Q: What does MACE-MPA-0 (machine-learned potential) give for Zn substituting for Fe in FeNiGa2 (P4/mmm) (1 in 8)?
A: The substitution energy is 0.86 eV.

Q: What does MACE-MPA-0 (machine-learned potential) give for Ag_Zn in ZnAl2GeN4 (No. 121) (1 in 5)?
A: The substitution energy is 2.47 eV.

Task: estimate the r2SCAN result for Zn_Mg in MgCu4Sn-type MgLaNi4 (1 in 4).
Answer: substitution energy 0.02 eV

Q: What does r²SCAN+SOC give for Y substituting for Ti in MoSi2-type Ti2Pd (I4/mmm) (1 in 18) (remark: doubtful: it includes the strain energy of another functional's geometry)?
A: The substitution energy is 1.01 eV.

Task: estimate the r2SCAN result for Sb_Ge in Sc2V2GeSi (No. 99) (1 in 4).
Answer: substitution energy 0.34 eV

Q: What does PBEsol give for P_Se (4-fold site) in PbCd3Se2Te2 (No. 8) (1 in 8)?
A: The substitution energy is 1.49 eV.

Q: What does HSE06 give for Zr_Sc in ScFe2CP (No. 63) (1 in 6) (remark: doubtful: it includes the strain energy of another functional's geometry)?
A: The substitution energy is -0.13 eV.

Q: What does r2SCAN give for O_N in Ti4SiN2 (No. 63) (1 in 12)?
A: The substitution energy is -1.42 eV.

Q: What does r2SCAN give for Lu_Hf in rock-salt HfN (No. 225) (1 in 27) (remark: doubtful: two programs disagree under PBEsol)?
A: The substitution energy is -0.50 eV.

Q: What does r²SCAN+rVV10 give for Mo substituting for Sb (site 4 of 4) in Sb4Te3 (C2/m) (1 in 24) (remark: doubtful: it includes the strain energy of another functional's geometry)?
A: The substitution energy is 0.42 eV.

Task: estimate the PBEsol result for Fe substituting for Pt in Cs2PtH4 (P42/mnm) (1 in 4).
Answer: substitution energy 3.38 eV

Q: What does r²SCAN+D3(BJ)-ATM give for Zr_Ti (site 1 of 2) in Ti2AlC (No. 160) (1 in 14)?
A: The substitution energy is 0.45 eV.